GFN1-xTB (tight binding) run on zinc-blende Si0.5Ge0.5 finished: m_h* (harmonic average over directions) = 0.209 mₑ
optB88-vdW run on rhombohedral SrAl2SnO6 [R32] (remark: doubtful) finished: m_h* (harmonic average over directions) = 2.290 mₑ
DFT (PBEsol) run on HfGeO4 [I41/a], -3% biaxial strain in the (001) plane finished: m_h* (harmonic average over directions) = 1.374 mₑ, avg. in-plane stress (+ = tension) = -16.16 GPa
DFT (PBEsol) run on monoclinic Cu4In3AlO8 [C2/m], +1.5% biaxial strain in the (001) plane, other dimensions held (remark: doubtful) finished: m_h* (harmonic average over directions) = 3.457 mₑ
mBJ run on trigonal ordered Sc0.5In0.5N [P3m1] (remark: doubtful) finished: m_h* (harmonic average over directions) = 1.427 mₑ
rVV10 run on monoclinic SnPbBr4 [P2/m], +1.8% shear strain between [010] and [001] finished: m_h* (harmonic average over directions) = 0.869 mₑ
DFT (PBE) run on Ga3Al3P5As [Pmm2], -0.5% uniaxial strain along [100] finished: m_h* (harmonic average over directions) = 0.273 mₑ, total energy per atom referenced to zero strain = 0.226 meV/atom, uniaxial stress σ (positive in tension) = -0.631 GPa
DFT (PBEsol) run on Al2BP3 [P3m1] finished: m_h* (harmonic average over directions) = 0.410 mₑ
DFT (PBEsol) run on trigonal GaIn2BN4 [P3m1] finished: m_h* (harmonic average over directions) = 0.258 mₑ
PW91 run on monoclinic ordered ZnTe0.75S0.25 [Cc], P1 order with 42% unlike pairs finished: m_h* (harmonic average over directions) = 0.225 mₑ, Voigt–Reuss–Hill shear modulus = 21.25 GPa, polycrystalline Young's modulus (Hill) = 55.54 GPa, highest Γ-point phonon frequency of the simulation cell = 261.1 cm⁻¹, ΔE relative to the Cm configuration = -4.347 meV/atom, ν_VRH = 0.307
DFT (PBEsol) run on monoclinic ZrO2 [P2_1/c], +0.75% uniaxial strain along [010] (remark: doubtful) finished: m_h* (harmonic average over directions) = 3.024 mₑ
PBE+D3 run on GaInAl2N4 [P4/mmm], at 2 GPa (remark: doubtful) finished: m_h* (harmonic average over directions) = 0.448 mₑ
r2SCAN+rVV10 run on cubic Hf3SnO8 [Pm-3m] finished: m_h* (harmonic average over directions) = 0.904 mₑ
GLLB-SC run on rhombohedral SnGe2N4 [R3m] (remark: doubtful) finished: m_h* (harmonic average over directions) = 1.288 mₑ
DFT (PBEsol) run on ScTaO4 [I-4m2], +3% uniaxial strain along [100], other dimensions held finished: m_h* (harmonic average over directions) = 2.016 mₑ, total energy per atom referenced to zero strain = 13.05 meV/atom, uniaxial stress σ (positive in tension) = 10.57 GPa
DFT-LDA run on monoclinic ordered Mg0.5Hg0.5Se [Pm] finished: m_h* (harmonic average over directions) = 0.471 mₑ
AM05 run on GeSi2N4 [Pm], -1% uniaxial strain along [001] finished: m_h* (harmonic average over directions) = 1.191 mₑ
r2SCAN meta-GGA run on ZrSe2, sheet finished: m_h* (harmonic average over directions) = 0.202 mₑ
r2SCAN meta-GGA run on hexagonal InAlO3 [P6_3/mmc], +2% biaxial strain in the (10-10) plane (remark: doubtful) finished: m_h* (harmonic average over directions) = 1.505 mₑ
DFT (PBEsol) run on monoclinic BiSbO4 [P2_1/c], -4.5% biaxial strain in the (001) plane (remark: doubtful) finished: m_h* (harmonic average over directions) = 1.131 mₑ, total energy per atom referenced to zero strain = 15.59 meV/atom
DFT (PBE) run on orthorhombic LiC [Immm], +2% biaxial strain in the (001) plane (remark: doubtful) finished: m_h* (harmonic average over directions) = 1.921 mₑ
DFT (PBE) run on orthorhombic ordered Mg0.6Cd0.4O [Immm], +2% biaxial strain in the (001) plane finished: m_h* (harmonic average over directions) = 1.657 mₑ
mBJ run on cubic ScGe2TaO6 [Fm-3m] (remark: doubtful) finished: m_h* (harmonic average over directions) = 1.661 mₑ
DFT-LDA run on Tl2TeCl6 [Fm-3m], -1% uniaxial strain along [001] (remark: doubtful) finished: m_h* (harmonic average over directions) = 3.164 mₑ